Calculated properties

* ordered ScSi$_{0.25}$Ge$_{0.75}$ (space group Cm): rMS-RPBEl (remark: doubtful: it includes the strain energy of another functional's geometry) ΔE$_{mix}$ vs. Cmcm ScSi and Cmcm ScGe 5.740 meV atom⁻¹